DFT results

Within ωB97M-V//r2SCAN+rVV10, the reaction [C2H5O]* + HfCl4 → Cl* + [C2H5O]HfCl3 at a full inhibitor layer of ethanol (bound by EtOH + OH* → C2H5O* + H2O; 5.4 per nm²), less one molecule per cell, on OH-terminated amorphous Al₂O₃ (7.2 OH nm⁻²) (1.11 nm² of surface per supercell) (remark: not checked against measurements; from a constrained structure, not a true saddle; one patch of a glass that a learned potential made; the products lie above the transition state; the slab has a lower form) is found to have a ΔE‡ relative to the separated reactants of -0.62 eV.
An O atom (bonded to 2 Ga and 1 Zn; 3.95 Å from the defect) at an O vacancy holding one H (charge +1; as H on metal; the missing O was bonded to 3 Ga; nearest metals Ga at 1.7 Å, Ga at 2.0 Å, Ga at 2.7 Å, Zn at 3.2 Å and Zn at 3.2 Å) in Ga-Zn-O in the amorphous phase (Ga:Zn at. ratio 1:1) was studied in HSE06 on r2SCAN geometries (remark: such values missed their lab check; a learned potential made the glass; the sign means little, as η is near 1), where its C_Q(¹⁷O) equals 4.84 MHz.
Within ωB97M-V/C-PCM//B3LYP-D4, the aqueous cleavage of the Ge-O bond of Ge(OH)3-OSi(OH)3 (a cluster model of SiGe's oxide) by H2O2 (keeping its O-O bond) (3 additional explicit water molecules, 1 M etchant, associative mechanism) (remark: this method missed its lab check) is found to have a G(reactant complex) − G(separated reactants) at 25 °C of 12.5 kJ mol⁻¹, a ΔG_TS1 referenced to the separate reactants (Ge–O bond making and H transfer, T = 25 °C) of 51.6 kJ mol⁻¹, a Gibbs free energy of the first intermediate (adduct) relative to the separated reactants at 25 °C of 51.0 kJ mol⁻¹, a ΔG‡(TS2, H transfer) measured from the separated reactants at 25 °C of 43.4 kJ mol⁻¹, a G(INT2, adduct) − G(separated reactants) at 25 °C of 40.1 kJ mol⁻¹ and a Gibbs free energy of TS3 (Ge-O bond cleavage) relative to the separated reactants at 25 °C of 49.4 kJ mol⁻¹.
gaseous RuCpMe(CO)2 (name: dicarbonyl(cyclopentadienyl)(methyl)ruthenium) was studied in ωB97X-D3(BJ), where its ZPE equals 3.819 eV.
HfO₂ (polar orthorhombic, Pca2_1) co-doped with La on 6.25% and Al on 6.25% of cation sites, with charge-compensating vacancies on 3.12% of the O sublattice (cell and ions relaxed to zero stress, single Hf₂₈La₂Al₂O₆₂ SQS cell, single-domain state, 1 along the long axis, 3 along P measured from the fluorite phase) was studied in DFT-PBEsol (remark: not checked against measurements; the polar phase is strongly distorted), where its piezoelectric modulus d33 equals -2.5 pm/V, its piezoelectric modulus d31 equals -1.5 pm/V, its piezoelectric modulus d32 equals -4.0 pm/V, its piezoelectric modulus d15 equals -3.3 pm/V, its piezoelectric modulus d24 equals 11.9 pm/V and its d33,f (clamped film, along c) equals -4.22 pm/V.
Within r2SCAN-D4//ωB97X-D3(BJ), the gas-phase ion-pair formation e⁻ + InCl2(OH2) → InCl(OH2)⁺ + Cl⁻ + e⁻ (remark: not checked against measurements) is found to have a 0 K thermochemical threshold energy of 7.20 eV.
A Ru atom (bonded to 4 O) of intact adsorbed RuO4 on clean Mo(110) (0.89 nm⁻² coverage) was studied in r2SCAN on r2SCAN+rVV10 geometries (remark: partly dissociated, with a bond stretched by over 18%; at best metastable, as a reacted form is lower), where its net Bader charge of the ruthenium atom in the ground state equals 1.38 e, its Bader charge of Ru with the core hole (hole charge included) equals 1.01 e and its gain in QTAIM electron population of the adsorbate due to the core hole (exaggerates the charge transfer) equals 1.10.
An O atom (bonded to 1 Ga and 2 Zn; to 1 Ga and 3 Zn without the defect; 3.10 Å from the defect) at interstitial H (charge +1; as a hydroxyl; nearest metals Zn at 2.5 Å, Zn at 2.5 Å, In at 2.7 Å, Ga at 2.9 Å and Zn at 3.0 Å) in a-In–Ga–Zn–O with cation ratio In:Ga:Zn = 1:3:6 was studied in LAK on r2SCAN geometries (remark: such values missed their lab check; a learned potential made the glass; the structure isn't a minimum in HSE06), where its C_Q(¹⁷O) equals 3.57 MHz.
layered hexagonal phase of Ga₀.₇₅Sc₀.₂₅N with a boron cation fraction of 4.17%, constrained to stay flat (zero stress, one Ga₃₄Sc₁₂B₂N₄₈ special quasirandom structure (SQS)) was studied in r2SCAN+rVV10, where its effective coordination number of Ga equals 3.6, its average bond length lav of Ga equals 1.956 angstrom, its effective coordination number of Sc equals 4.5, its average bond length lav of Sc equals 2.114 angstrom, its effective coordination number of B equals 3.0 and its average bond length lav of B equals 1.530 angstrom.
Within harmonic transition-state theory on rev-vdW-DF2, the reaction W(CO)4* → W(CO)3* + CO* on W(110) (remark: this method missed its lab check on barriers; the barrier may be far too high, as the path may not begin at the reactant's lowest pose) is found to have a log10(k1/s⁻¹), forward step, T = 200 °C of 6.0, a log10(k1/s⁻¹), forward step, T = 300 °C of 7.2, a log10(k1/s⁻¹), forward step, T = 400 °C of 8.0 and a lg(k_rev/s⁻¹) at 300 °C, site-normalised, unit coverages of 7.8.
Sc-doped wurtzite AlN with Sc on 50% of cation sites (zero stress, one Al₂₄Sc₂₄N₄₈ special quasirandom structure (SQS), single-domain) was studied in DFT (r2SCAN), where its e33 equals 3.60 C m⁻², its e31 equals -0.85 C m⁻², its e15 equals -0.12 C m⁻² and its effective piezoelectric stress coefficient e31,f of a clamped film equals -4.68 C m⁻².
Within HSE06 ΔSCF on r2SCAN geometries, a missing Si atom complexed with Sn on the Si site in low quartz (SiO₂) (charge 0, atom: Sn with 4 O at 1.91 to 2.02 Å, part of the defect) (remark: such values missed their lab check, which had only other elements) is found to have a Sn 3d core-level shift with respect to Sn_Si in the 0 charge state of 0.30 eV.
the gas-phase electron-impact dissociative ionization e + AsO₂Cl → AsO₂⁺ + Cl + 2e was studied in r2SCAN-D4//ωB97X-D3(BJ) (remark: not checked against measurements), where its 0 K thermochemical threshold energy equals 13.43 eV.
CsCl-type RuGa (r²SCAN geometry) was studied in HSE06 + Boltzmann transport with a constant relaxation time (remark: the same calculation in r2SCAN missed its lab check on Hall coefficients for a constant mean free path), where its low-field ordinary Hall constant at 295 K (positive if hole-like) equals 1.45 ×10⁻¹⁰ m³/C.
Within transition-state theory on ωB97M-V//r2SCAN+rVV10, the reaction N-H* + Hf(NMe2)4 → N-Hf(NMe2)3* + HNMe2 (Hf(NMe2)4 = tetrakis(dimethylamido)hafnium) at a full inhibitor layer of butyltrihydroxysilane (bound by Si(nBu)(OH)3 + NH2* → SiC4H11O3* + NH3; 3.4 per nm²), less one molecule per cell, on NH₂/NH-terminated amorphous Si₃N₄ (4.3 NH₂/nm², 4.3 NH/nm²) (1.16 nm² supercell, gas pressure 10 Pa) (remark: not checked against measurements; an unconfirmed saddle; its edge-sharing tetrahedra may be unusually reactive; one patch of a glass that a learned potential made; the reference layer relaxed to a lower form; the separated products may be too high; the slab has a lower form; with estimated vibrations) is found to have a lg(r_net / s⁻¹) per site, competing pathways excluded, T = 150 °C of -5.6, a lg(r_net / s⁻¹) per site, competing pathways excluded, T = 250 °C of -5.6 and a lg(r_net / s⁻¹) per site, competing pathways excluded, T = 350 °C of -5.8.
Within rev-vdW-DF2, the reaction Ru(cyclo[C(CH(CH3)2)CHCHC(CH2)CHCH])* → Ru* + cyclo[C(CH(CH3)2)CHCHC(CH2)CHCH]* on Ru(0001) is found to have a r(Ru···C) of the scissile bond in the transition structure of 2.15 angstrom, a TS imaginary mode frequency with a frozen slab (absolute value) of 66 1/cm, a Q_ads^TS (Bader, net) of -0.49 e and a zero-point energy contribution to the forward activation barrier of -0.03 eV.